Calculated properties

## H$_2$O adsorbed on O-precovered (11.8 nm⁻²) Si-terminated Mo$_3$Si(110), simulation cell of 1.35 nm² in the surface plane
rev-vdW-DF2 results
remark: the surface itself rearranges; an adsorbed state may be short-lived; the layer has a lower arrangement that the search missed
nearest-neighbour O_ads–Si_surf distance: 1.88 Å
longest O-H bond length in the adsorbate: 1.04 Å